Relaxed structures from a DFT study of P on Ge's site at the 90° Shockley partial in Ge (Fd-3m)

They can include metastable forms and reference structures, such as a clean host or a free molecule. Learned potentials proposed many of the starting structures, and made any amorphous part.

The defect in the dipole's cell (Ge575P, charge +1), relaxed in r2SCAN:
576
Lattice="19.6666 -19.7399 -0.006 21.9507 19.7399 -0.0039 0 0 16.0607" pbc="T T T"
Ge 24.108 -13.56 0.04
Ge 19.494 -12.737 0.038
Ge 26.373 -12.689 0.027
Ge 12.458 -10.282 0.036
Ge 19.468 -10.277 -0.006
Ge 14.796 -9.446 -0.001
Ge 32.076 6.05 0.047
Ge 27.418 9.46 -0.003
Ge 29.761 10.293 0.033
Ge 15.834 12.699 0.031
Ge 22.71 12.748 0.039
Ge 18.101 13.569 0.042
Ge 25.022 13.57 0.049
Ge 21.938 -16.856 0.103
Ge 17.286 -16.021 0.095
Ge 17.184 -13.561 0.05
Ge 7.801 -6.943 0.057
Ge 10.134 -6.04 0.051
Ge 10.121 -3.517 0.073
Ge 33.169 -3.018 0.108
Ge 5.274 -2.868 0.117
Ge 36.931 2.876 0.109
Ge 9.039 3.029 0.116
Ge 32.088 3.528 0.067
Ge 4.539 3.727 0.102
Ge 34.408 6.954 0.051
Ge 18 16.022 0.1
Ge 24.917 16.032 0.096
Ge 20.27 16.866 0.105
Ge 39.623 -0.413 0.197
Ge 2.583 0.423 0.205
Ge 4.939 -0.408 0.271
Ge 37.268 0.417 0.265
Ge 32.723 -0.64 0.544
Ge 9.485 0.65 0.549
Ge 30.346 -0.656 1.486
Ge 11.862 0.666 1.489
Ge 16.451 -0.419 1.764
Ge 23.402 -0.4 1.821
Ge 18.809 0.415 1.823
Ge 25.763 0.427 1.758
Ge 29.769 -10.225 1.936
Ge 32.086 -7.09 1.929
Ge 25.231 -6.985 1.936
Ge 20.667 -6.157 1.938
Ge 27.531 -6.181 1.913
Ge 20.779 -3.695 1.896
Ge 27.589 -3.742 1.871
Ge 13.732 -3.629 1.899
Ge 29.902 -3.037 1.858
Ge 16.136 -2.871 1.894
Ge 23.111 -2.852 1.884
Ge 19.101 2.868 1.886
Ge 26.076 2.876 1.887
Ge 12.307 3.048 1.861
Ge 28.48 3.641 1.893
Ge 21.433 3.711 1.896
Ge 14.621 3.752 1.873
Ge 14.679 6.192 1.915
Ge 21.543 6.174 1.939
Ge 16.979 6.998 1.939
Ge 23.874 7 1.95
Ge 10.121 7.101 1.935
Ge 12.428 10.236 1.94
Ge 20.667 -13.564 2.046
Ge 15.992 -12.746 2.049
Ge 22.958 -12.732 2.039
Ge 15.973 -10.274 2.011
Ge 22.922 -10.277 1.987
Ge 18.297 -9.45 2.004
Ge 11.298 -9.42 2.049
Ge 25.21 -9.43 1.978
Ge 18.339 -6.987 1.951
Ge 11.306 -6.911 2.048
Ge 34.357 -6.246 2.039
Ge 13.665 -6.114 1.96
Ge 28.545 6.126 1.956
Ge 7.851 6.256 2.047
Ge 30.905 6.922 2.042
Ge 16.998 9.444 1.981
Ge 30.926 9.432 2.045
Ge 23.908 9.466 1.995
Ge 19.289 10.287 1.994
Ge 26.238 10.283 2.009
Ge 19.251 12.743 2.043
Ge 18.479 -16.849 2.109
Ge 20.769 -16.019 2.101
Ge 13.668 -13.588 2.068
Ge 6.587 -6.143 2.07
Ge 34.297 -3.815 2.104
Ge 6.506 -3.668 2.111
Ge 36.519 -2.885 2.113
Ge 8.825 -2.768 2.12
Ge 33.381 2.777 2.114
Ge 5.688 2.895 2.12
Ge 35.699 3.678 2.102
Ge 7.909 3.825 2.112
Ge 26.212 12.757 2.05
Ge 21.544 13.573 2.053
Ge 21.436 16.031 2.104
Ge 23.727 16.861 2.113
Ge 1.469 -0.413 2.208
Ge 40.737 0.428 2.198
Ge 36.158 -0.434 2.297
Ge 6.048 0.443 2.302
Ge 8.43 -0.325 2.486
Ge 33.778 0.335 2.481
Ge 12.929 -0.311 3.572
Ge 29.281 0.322 3.569
Ge 26.882 -0.412 3.74
Ge 15.327 0.425 3.743
Ge 19.929 -0.415 3.837
Ge 22.282 0.431 3.835
Ge 28.62 -9.443 3.948
Ge 21.81 -6.979 3.948
Ge 28.629 -7.025 3.925
Ge 30.945 -6.323 3.925
Ge 24.12 -6.141 3.937
Ge 30.949 -3.922 3.891
Ge 17.288 -3.706 3.911
Ge 24.222 -3.682 3.894
Ge 19.644 -2.87 3.899
Ge 26.54 -2.859 3.87
Ge 12.558 -2.76 3.896
Ge 29.649 2.772 3.893
Ge 15.671 2.871 3.873
Ge 22.566 2.886 3.9
Ge 17.989 3.698 3.896
Ge 24.927 3.71 3.901
Ge 11.258 3.931 3.894
Ge 18.092 6.157 3.941
Ge 11.263 6.333 3.93
Ge 13.578 7.034 3.928
Ge 13.578 9.453 3.948
Ge 24.11 -13.562 4.049
Ge 19.493 -12.742 4.043
Ge 26.374 -12.689 4.043
Ge 19.482 -10.286 4.016
Ge 26.326 -10.256 3.997
Ge 14.813 -9.445 4.02
Ge 21.78 -9.439 3.985
Ge 14.826 -6.963 3.975
Ge 17.182 -6.18 3.958
Ge 25.029 6.177 3.952
Ge 20.402 6.997 3.952
Ge 27.383 6.975 3.968
Ge 20.433 9.458 3.996
Ge 27.414 9.46 4.012
Ge 15.868 10.266 3.995
Ge 22.745 10.286 4.008
Ge 29.754 10.293 4.048
Ge 15.836 12.7 4.047
Ge 21.933 -16.843 4.122
Ge 17.286 -16.022 4.107
Ge 17.182 -13.562 4.06
Ge 12.466 -10.282 4.059
Ge 7.799 -6.943 4.072
Ge 10.13 -6.039 4.066
Ge 10.119 -3.516 4.088
Ge 33.168 -3.018 4.124
Ge 5.273 -2.866 4.132
Ge 36.93 2.878 4.123
Ge 9.04 3.028 4.13
Ge 32.089 3.528 4.082
Ge 4.54 3.727 4.117
Ge 32.075 6.05 4.062
Ge 34.407 6.954 4.065
Ge 22.71 12.748 4.054
Ge 18.102 13.57 4.057
Ge 25.022 13.57 4.064
Ge 18.001 16.024 4.116
Ge 24.918 16.031 4.111
Ge 20.271 16.867 4.121
Ge 39.624 -0.411 4.213
Ge 2.58 0.431 4.223
Ge 4.937 -0.405 4.286
Ge 37.269 0.419 4.28
Ge 32.722 -0.64 4.56
Ge 9.486 0.65 4.564
Ge 30.345 -0.657 5.502
Ge 11.862 0.667 5.505
Ge 16.448 -0.412 5.775
Ge 23.401 -0.4 5.836
Ge 18.808 0.417 5.837
Ge 25.762 0.426 5.773
Ge 29.774 -10.225 5.948
Ge 32.087 -7.09 5.943
Ge 20.671 -6.15 5.948
Ge 27.529 -6.183 5.929
Ge 20.778 -3.688 5.912
Ge 27.587 -3.744 5.887
Ge 13.728 -3.626 5.913
Ge 29.9 -3.038 5.873
Ge 16.131 -2.861 5.904
Ge 23.112 -2.853 5.899
Ge 19.1 2.869 5.9
Ge 26.076 2.875 5.902
Ge 12.308 3.048 5.877
Ge 28.479 3.64 5.908
Ge 21.433 3.712 5.911
Ge 14.621 3.754 5.889
Ge 14.679 6.193 5.931
Ge 10.123 7.1 5.95
Ge 15.972 -10.285 6.05
Ge 22.899 -10.289 5.998
Ge 18.316 -9.462 6.035
Ge 25.194 -9.429 6.006
Ge 18.349 -6.981 5.988
Ge 25.227 -6.986 5.951
Ge 13.659 -6.111 5.973
Ge 28.543 6.125 5.971
Ge 21.543 6.174 5.955
Ge 16.979 6.999 5.954
Ge 23.873 7 5.965
Ge 16.999 9.444 5.997
Ge 23.907 9.466 6.01
Ge 12.432 10.236 5.953
Ge 19.29 10.287 6.009
Ge 26.237 10.283 6.024
Ge 18.479 -16.845 6.123
Ge 20.763 -16.006 6.128
Ge 13.661 -13.589 6.083
Ge 20.668 -13.538 6.056
Ge 15.987 -12.752 6.059
Ge 22.967 -12.738 6.054
Ge 11.287 -9.419 6.059
Ge 11.301 -6.909 6.062
Ge 34.359 -6.245 6.054
Ge 6.586 -6.143 6.085
Ge 34.298 -3.813 6.119
Ge 6.505 -3.668 6.125
Ge 36.52 -2.882 6.129
Ge 8.824 -2.767 6.135
Ge 33.381 2.777 6.13
Ge 5.69 2.895 6.135
Ge 35.701 3.678 6.117
Ge 7.912 3.824 6.127
Ge 7.853 6.255 6.061
Ge 30.903 6.922 6.056
Ge 30.918 9.432 6.057
Ge 19.252 12.743 6.058
Ge 26.211 12.756 6.066
Ge 21.545 13.573 6.069
Ge 21.436 16.03 6.119
Ge 23.727 16.86 6.127
Ge 1.469 -0.415 6.222
Ge 40.739 0.43 6.213
Ge 36.16 -0.428 6.314
Ge 6.049 0.444 6.317
Ge 8.43 -0.324 6.502
Ge 33.778 0.335 6.497
Ge 12.929 -0.31 7.588
Ge 29.278 0.319 7.585
Ge 26.877 -0.418 7.756
Ge 15.327 0.425 7.759
Ge 28.63 -7.024 7.94
Ge 30.946 -6.323 7.939
Ge 30.949 -3.921 7.905
Ge 17.282 -3.687 7.919
Ge 24.211 -3.694 7.911
Ge 19.643 -2.867 7.915
Ge 26.533 -2.867 7.886
Ge 12.557 -2.759 7.912
Ge 19.928 -0.413 7.851
Ge 22.282 0.432 7.85
Ge 29.647 2.77 7.908
Ge 15.671 2.871 7.888
Ge 22.566 2.886 7.914
Ge 17.989 3.698 7.912
Ge 24.926 3.71 7.916
Ge 11.259 3.931 7.91
Ge 11.263 6.333 7.945
Ge 13.579 7.035 7.944
P 19.466 -10.275 8.025
Ge 26.338 -10.258 8.006
Ge 21.746 -9.461 8.012
Ge 14.782 -9.442 8.031
Ge 28.628 -9.443 7.958
Ge 14.819 -6.958 7.987
Ge 21.781 -6.983 7.968
Ge 17.17 -6.153 7.969
Ge 24.109 -6.161 7.955
Ge 18.092 6.158 7.956
Ge 25.028 6.177 7.967
Ge 20.402 6.997 7.967
Ge 27.382 6.975 7.983
Ge 13.578 9.454 7.963
Ge 20.433 9.458 8.012
Ge 27.413 9.46 8.028
Ge 15.868 10.266 8.01
Ge 22.744 10.286 8.024
Ge 21.938 -16.852 8.133
Ge 17.305 -16.007 8.125
Ge 24.112 -13.563 8.07
Ge 17.17 -13.536 8.08
Ge 19.492 -12.706 8.067
Ge 26.376 -12.69 8.058
Ge 12.446 -10.283 8.067
Ge 7.797 -6.943 8.087
Ge 10.129 -6.038 8.082
Ge 10.118 -3.516 8.103
Ge 33.168 -3.018 8.139
Ge 5.274 -2.867 8.147
Ge 36.94 2.893 8.14
Ge 9.041 3.028 8.146
Ge 32.087 3.526 8.097
Ge 4.542 3.725 8.133
Ge 32.072 6.049 8.077
Ge 34.404 6.953 8.082
Ge 29.753 10.293 8.063
Ge 15.836 12.7 8.062
Ge 22.71 12.748 8.07
Ge 18.103 13.571 8.072
Ge 25.022 13.569 8.08
Ge 18.002 16.024 8.13
Ge 24.918 16.031 8.126
Ge 20.271 16.868 8.135
Ge 39.626 -0.41 8.227
Ge 2.582 0.425 8.235
Ge 4.939 -0.406 8.301
Ge 37.275 0.428 8.295
Ge 32.721 -0.64 8.575
Ge 9.486 0.65 8.58
Ge 30.345 -0.657 9.517
Ge 11.862 0.667 9.521
Ge 16.448 -0.412 9.792
Ge 25.762 0.426 9.789
Ge 27.529 -6.183 9.942
Ge 20.778 -3.689 9.927
Ge 27.586 -3.744 9.902
Ge 13.728 -3.625 9.928
Ge 29.9 -3.038 9.887
Ge 16.131 -2.862 9.921
Ge 23.112 -2.853 9.915
Ge 23.401 -0.401 9.85
Ge 18.808 0.417 9.854
Ge 19.1 2.869 9.916
Ge 26.075 2.875 9.917
Ge 12.308 3.048 9.892
Ge 28.478 3.64 9.924
Ge 21.433 3.712 9.926
Ge 14.621 3.754 9.905
Ge 14.679 6.193 9.947
Ge 15.973 -10.284 10.02
Ge 22.898 -10.289 10.036
Ge 29.773 -10.225 9.963
Ge 18.318 -9.46 10.001
Ge 25.194 -9.429 9.997
Ge 32.087 -7.09 9.959
Ge 18.349 -6.981 9.96
Ge 25.227 -6.986 9.969
Ge 20.671 -6.15 9.978
Ge 13.659 -6.11 9.991
Ge 28.543 6.125 9.986
Ge 21.543 6.174 9.97
Ge 16.979 6.999 9.97
Ge 23.873 7 9.98
Ge 10.122 7.101 9.965
Ge 16.999 9.444 10.013
Ge 23.907 9.466 10.026
Ge 12.431 10.236 9.969
Ge 19.29 10.287 10.025
Ge 26.237 10.283 10.04
Ge 18.479 -16.845 10.144
Ge 20.764 -16.008 10.122
Ge 13.661 -13.588 10.1
Ge 20.669 -13.539 10.093
Ge 15.987 -12.751 10.091
Ge 22.967 -12.739 10.074
Ge 11.287 -9.419 10.076
Ge 11.301 -6.909 10.076
Ge 34.358 -6.245 10.069
Ge 6.586 -6.143 10.101
Ge 34.298 -3.813 10.134
Ge 6.505 -3.668 10.141
Ge 36.52 -2.881 10.141
Ge 33.381 2.777 10.143
Ge 35.701 3.679 10.134
Ge 7.912 3.824 10.142
Ge 7.853 6.255 10.078
Ge 30.903 6.922 10.072
Ge 30.918 9.432 10.073
Ge 19.251 12.743 10.073
Ge 26.211 12.756 10.081
Ge 21.545 13.573 10.084
Ge 21.436 16.03 10.134
Ge 23.727 16.859 10.143
Ge 8.825 -2.767 10.151
Ge 1.469 -0.416 10.236
Ge 40.739 0.43 10.228
Ge 5.69 2.895 10.152
Ge 36.161 -0.428 10.324
Ge 6.049 0.443 10.332
Ge 8.43 -0.324 10.517
Ge 33.779 0.335 10.51
Ge 12.929 -0.311 11.603
Ge 29.281 0.322 11.599
Ge 26.882 -0.412 11.771
Ge 15.327 0.424 11.775
Ge 30.949 -3.921 11.92
Ge 17.289 -3.708 11.926
Ge 24.222 -3.682 11.927
Ge 19.644 -2.871 11.932
Ge 26.54 -2.858 11.901
Ge 12.558 -2.76 11.928
Ge 19.929 -0.416 11.866
Ge 22.282 0.43 11.865
Ge 29.649 2.772 11.922
Ge 15.671 2.871 11.904
Ge 22.566 2.885 11.929
Ge 17.989 3.698 11.928
Ge 24.927 3.71 11.931
Ge 11.258 3.931 11.925
Ge 19.482 -10.286 12.033
Ge 26.326 -10.256 12.016
Ge 14.812 -9.445 12.04
Ge 21.78 -9.438 12.037
Ge 28.619 -9.443 11.968
Ge 14.826 -6.963 11.998
Ge 21.81 -6.979 11.988
Ge 28.629 -7.025 11.954
Ge 30.945 -6.323 11.953
Ge 17.183 -6.182 11.979
Ge 24.12 -6.141 11.972
Ge 18.092 6.157 11.972
Ge 25.029 6.177 11.982
Ge 11.263 6.333 11.961
Ge 13.578 7.034 11.959
Ge 20.402 6.997 11.983
Ge 27.383 6.975 11.998
Ge 13.577 9.453 11.978
Ge 20.433 9.458 12.027
Ge 27.414 9.46 12.043
Ge 15.868 10.266 12.025
Ge 22.745 10.286 12.04
Ge 21.934 -16.845 12.145
Ge 17.286 -16.022 12.143
Ge 17.182 -13.562 12.101
Ge 24.11 -13.562 12.092
Ge 19.493 -12.743 12.094
Ge 26.373 -12.689 12.072
Ge 12.465 -10.282 12.074
Ge 7.798 -6.943 12.103
Ge 10.13 -6.039 12.098
Ge 10.119 -3.516 12.119
Ge 32.089 3.528 12.112
Ge 4.54 3.726 12.148
Ge 32.075 6.05 12.092
Ge 34.407 6.955 12.099
Ge 29.753 10.293 12.079
Ge 15.835 12.7 12.077
Ge 22.71 12.748 12.085
Ge 18.102 13.571 12.087
Ge 25.022 13.569 12.095
Ge 18 16.024 12.144
Ge 24.918 16.031 12.142
Ge 33.168 -3.018 12.153
Ge 5.273 -2.867 12.163
Ge 39.624 -0.411 12.242
Ge 2.581 0.429 12.248
Ge 36.93 2.877 12.156
Ge 9.04 3.028 12.162
Ge 20.271 16.867 12.15
Ge 4.937 -0.406 12.316
Ge 37.269 0.418 12.311
Ge 32.723 -0.64 12.589
Ge 9.486 0.65 12.595
Ge 30.347 -0.656 13.532
Ge 11.862 0.666 13.536
Ge 16.451 -0.421 13.803
Ge 25.763 0.427 13.804
Ge 20.779 -3.695 13.943
Ge 27.589 -3.742 13.917
Ge 13.732 -3.63 13.942
Ge 29.902 -3.037 13.903
Ge 16.137 -2.873 13.931
Ge 23.111 -2.852 13.931
Ge 23.402 -0.4 13.866
Ge 18.809 0.414 13.868
Ge 19.101 2.867 13.931
Ge 26.076 2.876 13.932
Ge 12.307 3.047 13.908
Ge 28.48 3.641 13.939
Ge 21.433 3.711 13.941
Ge 14.621 3.752 13.921
Ge 22.922 -10.277 14.046
Ge 29.768 -10.225 13.975
Ge 18.297 -9.45 14.033
Ge 25.21 -9.43 14.026
Ge 32.086 -7.09 13.973
Ge 18.34 -6.988 13.997
Ge 25.231 -6.985 13.984
Ge 20.667 -6.156 13.989
Ge 27.531 -6.181 13.958
Ge 13.665 -6.114 14.004
Ge 28.545 6.126 14.001
Ge 14.679 6.192 13.963
Ge 21.543 6.174 13.985
Ge 16.979 6.998 13.985
Ge 23.873 7 13.996
Ge 10.12 7.101 13.979
Ge 16.997 9.444 14.028
Ge 23.908 9.466 14.042
Ge 12.427 10.236 13.982
Ge 19.289 10.287 14.04
Ge 20.769 -16.02 14.148
Ge 13.668 -13.587 14.115
Ge 20.667 -13.564 14.104
Ge 15.992 -12.746 14.1
Ge 22.958 -12.732 14.089
Ge 15.973 -10.274 14.057
Ge 11.298 -9.42 14.087
Ge 11.306 -6.911 14.091
Ge 34.357 -6.246 14.084
Ge 6.587 -6.143 14.116
Ge 34.297 -3.815 14.149
Ge 35.699 3.678 14.149
Ge 7.851 6.256 14.092
Ge 30.905 6.922 14.087
Ge 30.926 9.432 14.085
Ge 26.238 10.283 14.056
Ge 19.251 12.743 14.088
Ge 26.212 12.757 14.097
Ge 21.544 13.573 14.099
Ge 21.436 16.03 14.149
Ge 18.479 -16.849 14.158
Ge 6.506 -3.668 14.156
Ge 36.519 -2.885 14.157
Ge 8.826 -2.768 14.167
Ge 40.737 0.428 14.244
Ge 33.38 2.777 14.16
Ge 5.688 2.894 14.167
Ge 7.909 3.825 14.157
Ge 23.727 16.86 14.157
Ge 1.469 -0.414 14.25
Ge 36.158 -0.434 14.342
Ge 6.048 0.443 14.347
Ge 8.429 -0.325 14.532
Ge 33.778 0.335 14.526
Ge 12.93 -0.313 15.618
Ge 29.281 0.322 15.615
Ge 26.882 -0.412 15.786
Ge 15.33 0.417 15.789
Ge 30.95 -3.921 15.936
Ge 17.286 -3.699 15.95
Ge 24.222 -3.683 15.941
Ge 19.644 -2.87 15.946
Ge 26.541 -2.858 15.916
Ge 12.561 -2.763 15.943
Ge 19.929 -0.416 15.882
Ge 22.282 0.432 15.881
Ge 29.649 2.773 15.938
Ge 15.672 2.865 15.919
Ge 22.567 2.886 15.945
Ge 17.989 3.696 15.942
Ge 24.927 3.711 15.947
Ge 11.257 3.932 15.94
Ge 26.341 -10.255 16.037
Ge 21.775 -9.442 16.041
Ge 28.629 -9.442 15.989
Ge 14.826 -6.963 16.017
Ge 21.81 -6.982 15.998
Ge 28.631 -7.024 15.97
Ge 30.946 -6.322 15.97
Ge 17.179 -6.165 15.999
Ge 24.119 -6.141 15.985
Ge 18.092 6.156 15.987
Ge 25.03 6.177 15.998
Ge 11.261 6.334 15.976
Ge 13.576 7.035 15.974
Ge 20.402 6.997 15.998
Ge 27.384 6.976 16.013
Ge 13.573 9.454 15.993
Ge 20.433 9.458 16.042
Ge 15.864 10.265 16.04
Ge 22.744 10.286 16.054
